Simulation summary

1. conversion of adsorbed RhCl(CO)2 and adsorbed aluminum into adsorbed Rh(CO)2 and adsorbed AlCl on Rh(111): harmonic transition-state theory on optB88-vdW//rev-vdW-DF2 (remark: the same calculation in rev-vdW-DF2 missed its lab check on barriers; the saddle is only one stage's, and another may be higher; DFT didn't follow the whole path) log10(kf/s⁻¹) at 200 °C, per site at unit coverages 10.8, log10(kf/s⁻¹) at 300 °C, per site at unit coverages 11.1, log10(kf/s⁻¹) at 400 °C, per site at unit coverages 11.4, log10(k_rev/s⁻¹) at 300 °C, per site at unit coverages 4.4
2. the reaction Al(iPr-amd)Cl2* → Al(iPr-amd)Cl* + Cl* on Al-terminated θ-CuAl2(001), iPr-amd: N,N'-diisopropylacetamidinate: harmonic transition-state theory on RPBE//rev-vdW-DF2 (remark: the reactant is unbound in this method, so this means little) 200 °C forward rate constant, log10(k/s⁻¹) 11.1, 300 °C forward rate constant, log10(k/s⁻¹) 11.5, 400 °C forward rate constant, log10(k/s⁻¹) 11.8
3. bond scission of adsorbed CH3C(C)CH that gives CH3C(C)C* and H* on iridium (111): harmonic transition-state theory on r²SCAN+rVV10//rev-vdW-DF2 (remark: the same calculation in rev-vdW-DF2 missed its lab check on barriers) 200 °C forward rate constant, log10(k/s⁻¹) 5.5, 300 °C forward rate constant, log10(k/s⁻¹) 6.9, 400 °C forward rate constant, log10(k/s⁻¹) 7.8, log10(k_rev/s⁻¹) at 300 °C, per site at unit coverages 8.4
4. the reaction CCCC* → CCC* + C* on Ni/Si-terminated NiSi(111): harmonic transition-state theory on RPBE//rev-vdW-DF2 (remark: the saddle has no imaginary mode on a rigid slab; the surface itself rearranges; the barrier may be too low, as DFT didn't follow the whole path; the barrier may be far too high, as the path may not begin at the reactant's lowest pose) 200 °C forward rate constant, log10(k/s⁻¹) -5.5, 300 °C forward rate constant, log10(k/s⁻¹) -2.2, 400 °C forward rate constant, log10(k/s⁻¹) 0.1